Computed values

Measurements on Al2CdS4 (I-4) find a = 5.564, c = 10.32 Å (thiogallate) and a density of 3.04 g/cm³ (tetragonal, experimental). r2SCAN gives defect chalcopyrite Al2CdS4 a lattice constant a of 5.595 Å, a lattice parameter c of 10.15 Å, a density ρ of 3.080 g cm⁻³ and a mean nearest-neighbour (NN) spacing of 2.297 Å.
r2SCAN+D3(BJ) predicts that monoclinic C4HClN2S2 [P2_1/c] (at 1 GPa) has a lattice constant a of 7.401 Å, a unit-cell edge length b of 10.83 Å, a lattice parameter c of 7.705 Å, a density ρ of 1.964 g cm⁻³, a mean nearest-neighbour (NN) spacing of 1.350 Å and a minimum first-shell coordination distance d_min of C of 1.082 Å.
r2SCAN predicts that monoclinic HfN2TiZr [Cm] has a lattice constant a of 10.10 Å, a unit-cell edge length b of 4.642 Å, a lattice parameter c of 6.183 Å, a density ρ of 8.671 g cm⁻³, a mean nearest-neighbour (NN) spacing of 2.114 Å and a β angle of the conventional unit cell of 114.0 °.
r2SCAN gives trigonal Ag2As4Mg2Sr3 [P-3m1] a lattice constant a of 4.489 Å, a lattice parameter c of 15.81 Å, a density ρ of 4.978 g cm⁻³ and a mean nearest-neighbour (NN) spacing of 2.815 Å.
r2SCAN predicts that trigonal Cu2PdTe6 [P-31m] (+1% biaxial strain in the (0001) plane) has a lattice constant a of 7.048 Å, a lattice parameter c of 5.085 Å, a density ρ of 7.584 g cm⁻³, a mean nearest-neighbour (NN) spacing of 2.715 Å, a minimum first-shell coordination distance d_min of Cu of 2.720 Å and a largest Cu–ligand distance in the first coordination shell of 2.720 Å.
HSE06 predicts that monoclinic La2NbO8Ta [P2] has a lattice constant a of 5.299 Å, a unit-cell edge length b of 5.711 Å, a lattice parameter c of 5.467 Å, a density ρ of 6.865 g cm⁻³, a mean nearest-neighbour (NN) spacing of 1.993 Å and a β angle of the conventional unit cell of 96.44 °.
r2SCAN gives trigonal C2TaTi3Tl2 [P3m1] (at 1.5 GPa) a lattice constant a of 3.149 Å, a lattice parameter c of 14.16 Å, a density ρ of 10.34 g cm⁻³, a mean nearest-neighbour (NN) spacing of 2.351 Å, a minimum first-shell coordination distance d_min of C of 2.120 Å and a largest C–ligand distance in the first coordination shell of 2.187 Å.
r2SCAN predicts that PbHg2Te3 [P-3m1] (at 2 GPa) has a lattice constant a of 4.360 Å, a lattice parameter c of 10.61 Å, a density ρ of 9.419 g cm⁻³, a mean nearest-neighbour (NN) spacing of 3.054 Å, a minimum first-shell coordination distance d_min of Te of 3.019 Å and a largest Te–ligand distance in the first coordination shell of 3.162 Å.
r2SCAN gives tetragonal BCCr4 [I422] (-0.8% biaxial strain in the (001) plane) a lattice constant a of 4.990 Å, a lattice parameter c of 4.296 Å, a density ρ of 7.166 g cm⁻³, a mean nearest-neighbour (NN) spacing of 2.145 Å, a minimum first-shell coordination distance d_min of Cr of 2.145 Å and a largest Cr–ligand distance in the first coordination shell of 2.723 Å.
r2SCAN gives CoSn8 [P-62m] a lattice constant a of 8.081 Å, a lattice parameter c of 4.016 Å, a density ρ of 7.375 g cm⁻³ and a mean nearest-neighbour (NN) spacing of 2.853 Å.
r2SCAN+D3(BJ) predicts that trigonal NbS2Se4Sn2 [P3m1] has a lattice constant a of 3.603 Å, a lattice parameter c of 19.07 Å, a density ρ of 5.503 g cm⁻³, a mean nearest-neighbour (NN) spacing of 2.655 Å, a minimum first-shell coordination distance d_min of Se of 2.703 Å and a largest Se–ligand distance in the first coordination shell of 3.477 Å.
PBEsol gives tetragonal Au2MnPd9 [P4/mmm] a lattice constant a of 3.904 Å, a lattice parameter c of 11.69 Å, a density ρ of 13.11 g cm⁻³ and a mean nearest-neighbour (NN) spacing of 2.733 Å.